We ran LAK on r2SCAN geometries on an In atom (bonded to 4 O at 2.04 to 2.17 Å) in amorphous indium gallium zinc oxide with an atomic ratio of In:Ga:Zn = 2:3:1 (quenched structure 3, no defects) (remark: such values missed their lab check, which had only other elements; a learned potential made the glass) and found that its quadrupole coupling C_Q of ¹¹⁵In is -350 MHz.
We ran HSE06 on r2SCAN geometries on an In atom (bonded to 6 O; 3.45 Å from the defect) at interstitial H (charge -1; as H on metal; nearest metals Ga at 1.8 Å, In at 1.9 Å, Zn at 3.0 Å, In at 3.4 Å and In at 3.4 Å) in amorphous indium gallium zinc oxide with an atomic ratio of In:Ga:Zn = 3:1:1 (remark: such values missed their lab check, which had only other elements; a learned potential made the glass; usually not the lowest form at this charge) and found that its quadrupole coupling C_Q of ¹¹⁵In is 174 MHz.
When an In atom (bonded to 5 O; to 6 O without the defect; 2.77 Å from the defect) at an O vacancy (charge 0; the missing O was bonded to 3 In and 1 Ga; nearest metals Ga at 1.8 Å, In at 2.0 Å, In at 2.0 Å, In at 2.8 Å and In at 3.6 Å) in amorphous indium gallium oxide with an atomic In:Ga ratio of 1:2 is calculated with LAK on r2SCAN geometries (remark: such values missed their lab check, which had only other elements; a learned potential made the glass), the quadrupole coupling C_Q of ¹¹⁵In is 261 MHz.
We ran r2SCAN with semicore states on an In atom (bonded to 5 O at 2.10 to 2.36 Å) in amorphous indium zinc oxide with an atomic In:Zn ratio of 5:1 (quenched structure 6, no defects) (remark: such values missed their lab check, which had only other elements; a learned potential made the glass) and found that its quadrupole coupling C_Q of ¹¹⁵In is -230 MHz.
When an In atom (bonded to 6 O at 2.10 to 2.28 Å) in amorphous indium gallium zinc oxide with an atomic ratio of In:Ga:Zn = 4:1:1 (quenched structure 7, no defects) is calculated with r2SCAN with semicore states (remark: such values missed their lab check, which had only other elements; a learned potential made the glass), the quadrupole coupling C_Q of ¹¹⁵In is -261 MHz.
We ran HSE06 on r2SCAN geometries on an In atom (bonded to 6 O; 3.63 Å from the defect) at interstitial H (charge -1; as H on metal; nearest metals In at 1.9 Å, In at 1.9 Å, Ga at 2.6 Å, In at 3.2 Å and Ga at 3.3 Å) in amorphous indium gallium oxide with an atomic In:Ga ratio of 2:1 (remark: such values missed their lab check, which had only other elements; a learned potential made the glass; usually not the lowest form at this charge; includes a lasting rearrangement of the glass) and found that its quadrupole coupling C_Q of ¹¹⁵In is 96 MHz.
We ran r²SCAN on an In atom (bonded to 5 O; 2.84 Å from the defect) at an O vacancy (charge +2; the missing O was bonded to 3 In; nearest metals In at 2.1 Å, In at 2.5 Å, In at 2.8 Å, Zn at 3.0 Å and Zn at 3.3 Å) in amorphous indium zinc oxide with an atomic In:Zn ratio of 2:1 (remark: such values missed their lab check, which had only other elements; a learned potential made the glass; includes a lasting rearrangement of the glass) and found that its quadrupole coupling C_Q of ¹¹⁵In is 213 MHz and its field-gradient asymmetry η is 0.24.
When an In atom (bonded to 5 O; 3.66 Å from the defect) at an O vacancy with one H 2.9 Å away (charge -1; as H on metal; the missing O was bonded to 4 Zn; the metals nearest to the vacant site are Zn at 1.1 Å, Zn at 1.6 Å, Zn at 2.2 Å, Zn at 3.2 Å and Zn at 3.3 Å) in amorphous In-Ga-Zn oxide (In:Ga:Zn = 1:1:4) is calculated with HSE06 on r2SCAN geometries (remark: such values missed their lab check, which had only other elements; a learned potential made the glass; metals trap two of the electrons, and in HSE06 such forms are almost never as stable as charge +1; includes a lasting rearrangement of the glass), the quadrupole coupling C_Q of ¹¹⁵In is -255 MHz.